| Compound | Symmetry | Case | Theory | Result |
|---|---|---|---|---|
| orthorhombic gadolinium molybdenum carbide (Gd$_{2}$MoC$_{2}$) | Pnma | - | PBE+U | max. atomic spin moment m$_{s}$ 6.940 Bohr magnetons |
| monoclinic Fe$_{6}$Co$_{2}$PtNi$_{3}$ intermetallic | Pm | +2.4% equibiaxial strain in (001), other strain components zero | DFT-PBE | nearest-neighbor distance averaged over all atoms 2.530 Å; minimum first-shell coordination distance d$_{min}$ of Fe 2.502 Å; distance from iron to the furthest atom in its first coordination sphere 2.720 Å |
| tetragonal lead tin telluride (Pb$_{4}$SnTe$_{5}$) | I4/mmm | - | DFT-PBE | hole effective mass (harmonic mean over directions) 0.142 m_0 |
| tetragonal hafnium titanium sulfide (Hf$_{3}$TiS$_{8}$) | P$\bar{4}$m2 | - | MACE-MPA-0 (machine-learned potential) | volume 20 Å³ per atom |